First-principles data

compound  space group  case  functional  volume [Å³/atom]
ordered InP0.2As0.8  I-4, no. 82  biaxially strained by -2% in the (001) plane  SevenNet-0 (machine-learned potential)  28